Computed values

La4SbO4I (No. 2) by DD-r2SCANH with spin-orbit coupling -> excess of the least direct gap over the band gap by DD-r2SCANH 0.12 eV
SrAgCuSiSe4 (No. 82) by DD-r2SCANH with spin-orbit coupling -> excess of the least direct gap over the band gap by DD-r2SCANH 0.45 eV
thallium gallium diselenide (TlGaSe2) (No. 9) by DD-r2SCANH with spin-orbit coupling -> excess of the least direct gap over the band gap by DD-r2SCANH 0.08 eV
K5TbCu8F32 (No. 89) by DD-r2SCANH (remark: 4f levels left out) -> excess of the least direct gap over the band gap by DD-r2SCANH 0.00 eV
HoOBr (P4/nmm) by DD-r2SCANH (remark: 4f levels left out) -> excess of the least direct gap over the band gap by DD-r2SCANH 0.00 eV
Na11BiSn4O16 (No. 3) by DD-r2SCANH with spin-orbit coupling -> excess of the least direct gap over the band gap by DD-r2SCANH 0.11 eV
C2S (Ca2SiO4) (No. 7) by DD-r2SCANH -> excess of the least direct gap over the band gap by DD-r2SCANH 0.00 eV
Lu2B4O9 (No. 7) by DD-r2SCANH with spin-orbit coupling -> excess of the least direct gap over the band gap by DD-r2SCANH 0.00 eV
TiO2 (P3121) by DD-r2SCANH -> excess of the least direct gap over the band gap by DD-r2SCANH 0.00 eV
Tl4Ca3O9 (Cm) by DD-r2SCANH with spin-orbit coupling -> excess of the least direct gap over the band gap by DD-r2SCANH 0.50 eV
sodium niobium oxide (NaNbO3) (No. 80) by DD-r2SCANH with spin-orbit coupling -> excess of the least direct gap over the band gap by DD-r2SCANH 0.05 eV
Cd6TeSe5 (Pmm2) by DD-r2SCANH with spin-orbit coupling -> excess of the least direct gap over the band gap by DD-r2SCANH 0.00 eV
calcium sulphate (CaSO4) (No. 198) by DD-r2SCANH -> excess of the least direct gap over the band gap by DD-r2SCANH 0.01 eV
vanadyl arsenate (VAsO5) (No. 1) by DD-r2SCANH with spin-orbit coupling -> excess of the least direct gap over the band gap by DD-r2SCANH 0.06 eV
Ga3VO7 (C2) by DD-r2SCANH with spin-orbit coupling -> excess of the least direct gap over the band gap by DD-r2SCANH 0.20 eV
BaMgGeTe4 (No. 82) by DD-r2SCANH with spin-orbit coupling -> excess of the least direct gap over the band gap by DD-r2SCANH 0.00 eV